DFT results

compound	theory	remark	result
the reaction SiHI* → SiI* + H* on Si-terminated tetragonal MoSi2(112)	rev-vdW-DF2	the surface itself rearranges	d(Si–H) at the transition state for the bond being cleaved 2.00 angstrom; magnitude of the imaginary frequency at the transition state in the rigid-slab approximation 423 cm⁻¹; transition-state net Bader charge of the adsorbate -0.32 e; zero-point energy contribution to the forward activation barrier -0.06 eV
the reaction SiH3OC(CF3)(CHC(CF3)(O))* → SiH2OC(CF3)(CHC(CF3)(O))* + H* on Ir(211)	rev-vdW-DF2	it probably has a faster way to split; the saddle is mainly another motion than the bond's breaking	d(Si–H) at the transition state for the bond being cleaved 1.50 angstrom; magnitude of the imaginary frequency at the transition state in the rigid-slab approximation 47 cm⁻¹; transition-state net Bader charge of the adsorbate -0.59 e; zero-point energy contribution to the forward activation barrier -0.01 eV
SiH2I2* ⟶ SiHI2* + H* at the Ni-terminated (100) facet of δ-phase Ni2Si (lattice constants b < a < c)	rev-vdW-DF2	it probably has a faster way to split	d(Si–H) at the transition state for the bond being cleaved 1.87 angstrom; magnitude of the imaginary frequency at the transition state in the rigid-slab approximation 13 cm⁻¹; transition-state net Bader charge of the adsorbate 0.00 e; zero-point energy contribution to the forward activation barrier -0.06 eV
reaction SiH2N(CH3)2* → SiHN(CH3)2* + H* on Si-terminated ZrSi2(021) (axes c < a < b)	rev-vdW-DF2	-	d(Si–H) at the transition state for the bond being cleaved 2.17 angstrom; magnitude of the imaginary frequency at the transition state in the rigid-slab approximation 654 cm⁻¹; transition-state net Bader charge of the adsorbate -0.41 e; zero-point energy contribution to the forward activation barrier -0.09 eV
decomposition of adsorbed SiH3N(C(CH3)(NCH3))(CH3) to adsorbed SiH2N(C(CH3)(NCH3))(CH3) and adsorbed H over the Ni/Si-terminated (111) surface of NiSi	rev-vdW-DF2	the barrier may be too low, as DFT didn't follow the whole path; it probably has a faster way to split	d(Si–H) at the transition state for the bond being cleaved 2.15 angstrom; magnitude of the imaginary frequency at the transition state in the rigid-slab approximation 484 cm⁻¹; transition-state net Bader charge of the adsorbate -1.42 e; zero-point energy contribution to the forward activation barrier -0.07 eV
the reaction SiH2I2* → SiHI2* + H* on Ru/Si-terminated CsCl-type RuSi(110)	rev-vdW-DF2	the barrier may be too low, as DFT didn't follow the whole path; it probably has a faster way to split; the saddle is mainly another motion than the bond's breaking	d(Si–H) at the transition state for the bond being cleaved 3.05 angstrom; magnitude of the imaginary frequency at the transition state in the rigid-slab approximation 20 cm⁻¹; transition-state net Bader charge of the adsorbate -0.24 e; zero-point energy contribution to the forward activation barrier -0.03 eV
*SiHCl → *SiCl + *H on t-WSi2(112) (tetragonal phase, Si-terminated)	rev-vdW-DF2	the barrier may be too low, as DFT didn't follow the whole path	d(Si–H) at the transition state for the bond being cleaved 2.00 angstrom; magnitude of the imaginary frequency at the transition state in the rigid-slab approximation 388 cm⁻¹; transition-state net Bader charge of the adsorbate -0.33 e; zero-point energy contribution to the forward activation barrier -0.05 eV
SiH2CH3* → SiHCH3* + H* on Si-terminated TiSi(210) (b < c < a)	rev-vdW-DF2	-	d(Si–H) at the transition state for the bond being cleaved 2.00 angstrom; magnitude of the imaginary frequency at the transition state in the rigid-slab approximation 578 cm⁻¹; transition-state net Bader charge of the adsorbate -0.58 e; zero-point energy contribution to the forward activation barrier -0.08 eV
the reaction SiHCl* → SiCl* + H* on Si-terminated Mo3Si(110)	rev-vdW-DF2	-	d(Si–H) at the transition state for the bond being cleaved 2.40 angstrom; magnitude of the imaginary frequency at the transition state in the rigid-slab approximation 450 cm⁻¹; transition-state net Bader charge of the adsorbate -0.38 e; zero-point energy contribution to the forward activation barrier -0.06 eV
SiHI_ad → SiI_ad + H_ad on PtSi (011) (Si-terminated, axes b < a < c)	rev-vdW-DF2	-	d(Si–H) at the transition state for the bond being cleaved 2.19 angstrom; magnitude of the imaginary frequency at the transition state in the rigid-slab approximation 224 cm⁻¹; transition-state net Bader charge of the adsorbate 0.05 e; zero-point energy contribution to the forward activation barrier -0.06 eV
loss of one H atom from adsorbed SiH2F to the surface, forming SiHF* and H*, on Si-terminated NiSi2(111)	rev-vdW-DF2	-	d(Si–H) at the transition state for the bond being cleaved 1.75 angstrom; magnitude of the imaginary frequency at the transition state in the rigid-slab approximation 110 cm⁻¹; transition-state net Bader charge of the adsorbate -0.36 e; zero-point energy contribution to the forward activation barrier -0.06 eV
Si3H8* + F* → SiH3SiH2SiH2* + HF* on the Si-terminated IrSi(011) surface (b < a < c)	rev-vdW-DF2	-	d(Si–H) at the transition state for the bond being cleaved 1.92 angstrom; length of the forming H-F bond in the transition state 1.25 angstrom; magnitude of the imaginary frequency at the transition state in the rigid-slab approximation 1213 cm⁻¹; transition-state net Bader charge of the adsorbate -0.47 e; zero-point energy contribution to the forward activation barrier -0.10 eV